Re on Hf's site in HfSiO4 [I41/amd] was studied in r2SCAN with HSE06 band edges (remark: spin-orbit coupling matters here, and is left out; less sure for a partly filled d or f shell; the host's gap may be too narrow), where its (0/1-) acceptor level above the valence band equals 4.58 eV, its (0/1-) acceptor level below the conduction band equals 2.66 eV, its (1-/2-) double acceptor level above the valence band equals 6.04 eV and its (1-/2-) double acceptor level below the conduction band equals 1.20 eV.
an interstitial Ir atom in organosilicate glass (SiCOH) with a single methyl group per Si (mean over cells' lowest sites) was studied in DD-PBE0 on r2SCAN geometries (remark: not checked against measurements; the glass is a bond-switching model; this method may prefer other sites), where its (2+/1+) double donor level above the valence band equals 2.17 eV.
Within DD-r2SCAN, a La substitutional on Ca (La(Ca)) in alpha-CaF₂ (net spin 0 μB at charge -1 and 1 μB at charge -2) is found to have a (1-/2-) double acceptor level above the valence band of 11.79 eV and a (1-/2-) double acceptor level below the conduction band of 0.97 eV.
Within HISS, the vacancy–H complex (Va(Si)–Hᵢ) in beta-N₄Si₃ (net spin 1 μB at charge -2 and 0 μB at charge -3) (remark: one charge is never the lowest (negative U); this method missed its lab check) is found to have a (2-/3-) triple acceptor level above the valence band of 2.84 eV and a (2-/3-) triple acceptor level below the conduction band of 3.79 eV.
As_Se defect in a free-standing GaSe monolayer was studied in HSE06 (remark: such values missed their lab check), where its (0/1-) acceptor level above the valence band equals 1.13 eV, its (0/1-) acceptor level below the conduction band equals 1.72 eV and its vacuum-aligned ε(0/-1) equals -5.18 eV.
The Au–Na complex (Au(Si)–Naᵢ) in diamond cubic Si (net spin 0 μB at charge 0 and 1 μB at charge -1, in a metastable form at charge 0) was studied in HISS (remark: the spin is unsure; this method missed its lab check), where its (0/1-) acceptor level above the valence band equals 0.84 eV and its (0/1-) acceptor level below the conduction band equals 0.58 eV.
Within r2SCAN with HSE06 band edges, an Y substitutional on Te (Y(Te)) in paratellurite (O₂Te) (remark: less sure for a partly filled d or f shell; the host's gap may be too narrow; the carriers probably lie mostly on the host's atoms; this method missed its lab check) is found to have a (2+/1+) double donor level above the valence band of 0.81 eV, a (2+/1+) double donor level below the conduction band of 3.36 eV, a (1+/1-) transition level above the valence band of 0.99 eV and a (1+/1-) transition level below the conduction band of 3.17 eV.
Within HSE06, S on O's site next to Sc on Hf's site in monoclinic HfO2 [P21/c] (in its lowest form at each charge) (remark: not checked against measurements) is found to have a (1+/1-) transition level above the valence band of 2.37 eV, a pressure coefficient of the (+1/-1) charge transition level with respect to the valence band edge of 0 meV/GPa and a pressure dependence of the (+1/-1) level depth below EC, d(EC − ET)/dP of 1 meV/GPa.
Within r²SCAN, the C–vacancy complex (C(N)–Va(Al)) in wurtzite AlN (net spin 0 μB at charge +2 and 1 μB at charge +1) (remark: it has rearranged away from the named sites; the same atoms are lower as another defect; one charge is never the lowest (negative U); an unsure charge correction; this method missed its lab check) is found to have a (2+/1+) double donor level above the valence band of 2.14 eV and a (2+/1+) double donor level below the conduction band of 2.76 eV.
A Ru interstitial defect (Ruᵢ) in ordered GeSe₀.₇₅S₀.₂₅ [P-1, triclinic] (an ordered alloy) was studied in HSE06 (remark: a lower state may be missing; less sure for a partly filled d or f shell; a charge may not be stable; this method missed its lab check), where its (1-/2-) double acceptor level above the valence band equals 0.92 eV and its (1-/2-) double acceptor level below the conduction band equals 0.54 eV.
Within r2SCAN+rVV10 with HSE06 band edges, a Pd substitutional on Al (Pd(Al)) in ordered Ga₀.₅Al₀.₅Sb [P-4m2, tetragonal] (an ordered alloy) (remark: spin-orbit coupling matters here, and is left out; less sure for a partly filled d or f shell; a charge may not be stable) is found to have a (1-/2-) double acceptor level above the valence band of 0.90 eV and a (1-/2-) double acceptor level below the conduction band of 0.19 eV.
Within DD-RSH-CAM, a Na substitutional on Ga (Na(Ga)) in ordered Ga₀.₇₅Al₀.₂₅P [P-43m, cubic] (an ordered alloy) is found to have a (0/1-) acceptor level above the valence band of 0.55 eV, a (0/1-) acceptor level below the conduction band of 1.83 eV, a (1-/2-) double acceptor level above the valence band of 0.87 eV and a (1-/2-) double acceptor level below the conduction band of 1.51 eV.
Na on In's site in zinc-blende InP [F-43m] (net spin 1 μB at charge -1 and 0 μB at charge -2) was studied in r²SCAN (remark: this method missed its lab check), where its (1-/2-) double acceptor level above the valence band equals 0.36 eV and its (1-/2-) double acceptor level below the conduction band equals 0.68 eV.
Within G0W0 from r2SCAN + r2SCAN relaxation energies, a Pt substitutional on In (Pt(In)) in ordered In₀.₅Al₀.₅P [P-4m2, tetragonal] (remark: spin-orbit coupling matters here, and is left out; less sure for a partly filled d or f shell; a charge may not be stable; not converged with the cell's size; not checked against measurements) is found to have a (2+/1+) double donor level above the valence band of 0.08 eV.
Within r²SCAN, a C substitutional on O (C(O)) in m-O₂Zr (on the O site with 3 Zr neighbours at a mean 2.09 Å, net spin 1 μB at charge +1 and 0 μB at charge 0, in a metastable form at charge 0) (remark: one charge is never the lowest (negative U); this method missed its lab check) is found to have a (1+/0) donor level above the valence band of 2.74 eV and a (1+/0) donor level below the conduction band of 1.41 eV.
A Pd substitutional on Hf (Pd(Hf)) in ordered Hf₀.₅Zr₀.₅O₂ [P-1, triclinic] (an ordered alloy) was studied in r2SCAN with HSE06 band edges (remark: less sure for a partly filled d or f shell; the host's gap may be too narrow), where its (2-/3-) triple acceptor level above the valence band equals 4.25 eV, its (2-/3-) triple acceptor level below the conduction band equals 1.13 eV, its (3-/4-) transition level above the valence band equals 4.87 eV and its (3-/4-) transition level below the conduction band equals 0.51 eV.
The Te self-interstitial (Teᵢ) in zinc blende CdTe (net spin 0 μB at charge +2 and 1 μB at charge +1) was studied in HSE06 (remark: the same atoms are lower as another defect), where its (2+/1+) double donor level above the valence band equals 0.10 eV and its (2+/1+) double donor level below the conduction band equals 1.41 eV.
Ti on Ga's site in zinc-blende GaP [F-43m] (net spin 0 μB at charge +1 and 1 μB at charge 0) was studied in r²SCAN (remark: this method missed its lab check), where its (1+/0) donor level above the valence band equals 0.57 eV and its (1+/0) donor level below the conduction band equals 1.28 eV. In experiments on GaP (F-43m), the defect level above the valence band is 1 eV (for Ti, donor, Ti3+/Ti4+, Ga site, capacitance spectroscopy) and the defect level above the valence band is 1 eV (for Ti, donor, substitutional, DLTS and DLOS).
A B interstitial defect (Bᵢ) in AsGeSe [Pnna, orthorhombic] was studied in DD-RSH-CAM (remark: a lower state may be missing; this method missed its lab check), where its (1-/3-) transition level above the valence band equals 2.10 eV and its (1-/3-) transition level below the conduction band equals 0.36 eV.
An Ir substitutional on Nb (Ir(Nb)) in B-Nb₂O₅ was studied in r2SCAN with HSE06 band edges (remark: spin-orbit coupling matters here, and is left out; less sure for a partly filled d or f shell; the host's gap is unsure), where its (4+/3+) transition level above the valence band equals 0.72 eV, its (4+/3+) transition level below the conduction band equals 3.34 eV, its (1+/0) donor level above the valence band equals 1.93 eV and its (1+/0) donor level below the conduction band equals 2.13 eV.
An Y substitutional on Ti (Y(Ti)) in tetragonal BaO₃Ti was studied in r2SCAN with HSE06 band edges + a polaron self-interaction correction (remark: the perfect host is probably unstable at 0 K; the carriers may be the host's own; a charge may not be stable; less sure for a partly filled d or f shell; the host's gap is unsure; the carriers probably lie mostly on the host's atoms; this method missed its lab check), where its (1+/0) donor level above the valence band equals 0.19 eV and its (1+/0) donor level below the conduction band equals 3.12 eV.
A Cu substitutional on Zn (Cu(Zn)) in zinc blende TeZn (net spin 1 μB at charge 0 and 0 μB at charge -1) was studied in DD-r2SCAN, where its (0/1-) acceptor level above the valence band equals 0.35 eV and its (0/1-) acceptor level below the conduction band equals 2.15 eV. Experimentally, TeZn (F-43m) has a defect level above the valence band of 150 meV (for Cu, acceptor) and a defect level above the valence band of 0.15 eV (for Cu, acceptor, Cu on Zn site).
Within DD-r2SCAN, a Ru substitutional on Ga (Ru(Ga)) in zinc blende AsGa [F-43m, cubic] (in its lowest form at each charge) (remark: the spin is unsure) is found to have a (0/1-) acceptor level above the valence band of 1.09 eV, a pressure coefficient of the (0/-1) charge transition level with respect to the valence band edge of 12 meV/GPa and a pressure dependence of the (0/-1) level depth below EC, d(EC − ET)/dP of 102 meV/GPa.
Within r2SCAN+rVV10 with HSE06 band edges, a Cu substitutional on Zn (Cu(Zn)) in ordered Mg₀.₅Zn₀.₅Se [P-4m2, tetragonal] (an ordered alloy) (remark: less sure for a partly filled d or f shell; the host's gap may be too narrow; this method missed its lab check) is found to have a (1+/0) donor level above the valence band of 0.38 eV, a (1+/0) donor level below the conduction band of 2.57 eV, a (0/1-) acceptor level above the valence band of 1.14 eV and a (0/1-) acceptor level below the conduction band of 1.81 eV.